Simulation summary

At the DFT (PBEsol) level, YAlN2 in P-4m2 shows a compression modulus of 146 GPa. According to DFT (PBE), Tm6Co2Sn in Immm has a lattice parameter a of 9.272 Å, a b lattice parameter of 9.501 Å and a cell parameter along the c axis of 9.808 Å. According to PET-OMAD-S (machine-learned potential), ordered ZrSi0.5Ge0.5 in Immm has an atomic volume of 18.0 Å³/atom. At the DFT (PBEsol) level, a sheet of ordered Sn0.5Ge0.5SSe (-2% uniaxial strain along the shortest lattice vector) shows a strain energy per atom of 3.337 meV/atom and a uniaxial stress (tension positive) of -1.506 N/m. According to PET-OMAD-S (machine-learned potential), Hf3NbN4 in R-3m (remark: without LO-TO splitting) has a maximum zone-center phonon frequency (no LO-TO splitting) of 569 1/cm. At the DFT (PBE) level, wurtzite GaN in P63mc (+3.6% biaxial strain in the (0001) plane) shows a frequency of the lowest Γ-point optical mode (negative values denote imaginary frequencies) of 137.6 1/cm. At the DFT (PBE) level, Li2Co3NbO8 in R-3m (-3% uniaxial strain along [1-100]) shows an atomic volume of 9.7 Å³/atom. At the PET-OMAD-S (machine-learned potential) level, ReMoO6 in P6/mmm shows a frequency of the lowest Γ-point optical mode (negative values denote imaginary frequencies) of -107.8 1/cm.